First-principles data

Ca2AuN (Cmcm) was studied in r²SCAN+rVV10, where its computed E_g equals 0.00 eV.
Within r²SCAN+rVV10, Na3Ag3Sb2 (R-3m) is found to have a formation energy of -0.30 eV atom⁻¹.
Within GGA-PBE, Li5Bi6 (Immm) is found to have an atomic volume of 25.2 A^3/atom.
Within GGA-PBEsol, In1 Pb1 (R-3m, #166) is found to have a logarithmically averaged phonon energy ħω_log including SOC of 4.4 meV, a London magnetic penetration depth of the defect-free crystal with spin-orbit coupling (SOC) of 40 nm, a coherence length ξ of the defect-free superconductor with spin-orbit interaction of 103 nm, a relative spread of the superconducting gap Δ_k across the Fermi surface with spin–orbit coupling (SOC) of 24 % and a product λ⟨ω²⟩ of EPC constant and mean square phonon frequency (SOC included) of 48 meV².
Within r²SCAN+rVV10, Cs6PtTe2 (Fm-3m) is found to have a phonon frequency with the largest IR intensity of 50 1/cm, an IR intensity of the strongest mode of 260 km/mol per formula unit, a total IR intensity per unit volume of 1.20 km/mol per Å³, a fraction of the total IR intensity in the strongest line of 53 % and a frequency of the highest optical mode at q = 0 neglecting LO–TO splitting of 111 1/cm.
CdSb7As (Cm) was studied in r²SCAN+rVV10, where its D_calc equals 6.59 g cm⁻³, its energy above the lowest-energy combination of other phases equals 30 meV/atom, its atomization energy per atom equals 2.66 eV atom⁻¹ and its Fermi-level density of states equals 0.06 per eV per atom.
Ac1 O2 Pr1 Te1 (Pmmn, #59) was studied in Boltzmann equation in r²SCAN, where its wave-like tunneling fraction of the lattice thermal conductivity at 300 K from the Boltzmann transport equation with r2SCAN equals 3 %, its directionally averaged lattice thermal conductivity κ_L at 300 K from the r2SCAN phonon BTE equals 5.54 W/(m K), its maximum-to-minimum directional phonon thermal conductivity ratio at 300 K from the r²SCAN functional equals 3.7, its r2SCAN phonon thermal conductivity κ_ph in the direction of poorest heat conduction at 300 K equals 2.33 W/(m K) and its mode-averaged phonon linewidth normalized by frequency at 300 K with the r2SCAN meta-GGA equals 1.3 %.
NaRh2AgBi2 (P-3m1) was studied in GGA-PBEsol, where its 300 K nanowire resistivity for a square cross section 8 nm on a side equals 27.3 μΩ-cm.